black orthorhombic CsPbI₃ | r²SCAN | cohesive energy: 2.64 eV per atom
K₂Si₂O₅ (Cc) | r²SCAN | cohesive energy: 5.54 eV per atom
HfRh intermetallic (Pm3̄m), at the r²SCAN equilibrium geometry | RPA | cohesive energy: 6.84 eV per atom
D024 HfPd3 (P63/mmc) | r²SCAN | cohesive energy: 5.57 eV per atom
PbAlO(BO₃) (Pnma) | r²SCAN | cohesive energy: 5.93 eV per atom
NaBa2Cu3S5 (C2/m) | r²SCAN | cohesive energy: 4.07 eV per atom
rock salt CdO | r²SCAN | cohesive energy: 3.19 eV per atom; vs measured: cohesive energy 148 kcal/mol (six-coordinate structure)
Lu5Sn3 (P63/mcm) | r²SCAN+rVV10 | cohesive energy: 4.94 eV per atom
zinc-blende GaAs (F-43m) | r²SCAN | cohesive energy: 3.31 eV per atom; vs measured: cohesive energy 3.26 eV per atom (printed per chemical bond, four bonds per atom pair)
Heusler Ru2MnSi (Fm-3m) | r²SCAN | cohesive energy: 5.68 eV per atom
rock-salt KCl (Fm-3m) | r²SCAN+rVV10 | cohesive energy: 3.41 eV per atom; vs measured: cohesive energy 154.6 kcal/mol
CsCl-type TlBr (Pm3̄m), geometry optimized at the r²SCAN+rVV10 level | RPA | cohesive energy: 2.68 eV per atom; vs measured: cohesive energy 2.4 eV per atom
CsBa₂SnS₄Cl (P2₁/c) | r²SCAN+rVV10 | cohesive energy: 4.35 eV per atom
cerium ruthenium antimonide CeRu₄Sb₁₂ (Im3̄) | r²SCAN+rVV10 | cohesive energy: 4.20 eV per atom
ilmenite-type MnTiO₃ | r²SCAN+rVV10 | cohesive energy: 6.26 eV per atom
sodium oxide Na₂O₂ (P6̄2m), at the r²SCAN equilibrium geometry | RPA | cohesive energy: 3.04 eV per atom
delafossite CoPdO₂ (R3̄m) | r²SCAN | cohesive energy: 4.67 eV per atom
alpha-Cd₃P₂ | r²SCAN+rVV10 | cohesive energy: 2.34 eV per atom
C16 CuAl₂ | r²SCAN | cohesive energy: 3.86 eV per atom
L21 Ni₂TiGa | r²SCAN+rVV10 | cohesive energy: 5.01 eV per atom
Zr₅Pb₃ intermetallic (P6₃/mcm) | r²SCAN+rVV10 | cohesive energy: 5.30 eV per atom
Ti₃SiC₂ (P6₃/mmc) | r²SCAN+rVV10 | cohesive energy: 6.79 eV per atom
SrGe2 (P-3m1) | r²SCAN | cohesive energy: 3.75 eV per atom
Ca3Fe2Si3O12 (Ia-3d) | r²SCAN | cohesive energy: 6.07 eV per atom
cubic SiP₂O₇ (Pa3̄) | r²SCAN | cohesive energy: 5.60 eV per atom
Cu2CdSiS4 (Pmn21) | r²SCAN | cohesive energy: 3.80 eV per atom
413 MAX phase AlTi₄N₃ | r²SCAN | cohesive energy: 6.23 eV per atom
wurtzite MgTe, geometry optimized at the r²SCAN+rVV10 level | diffusion Monte Carlo | cohesive energy: 3.10 eV per atom; vs measured: MgTe (phase not stated): cohesive energy 132 kcal/mol, or 2.86 eV per atom (four-coordinate structure)
Bi12GeO20 (I23) | r²SCAN | cohesive energy: 4.03 eV per atom
Li2CdGeS4 (Pmn21) | r²SCAN | cohesive energy: 3.48 eV per atom
BiPS₄ (Ibca) | r²SCAN+rVV10 | cohesive energy: 3.45 eV per atom
Ca(OH)2 (P-3m1) | r²SCAN+rVV10 | cohesive energy: 4.57 eV per atom; vs measured: cohesive energy 2097.9 kJ/mol, or 4.3487 eV per atom (298 K, standard enthalpy of atomisation)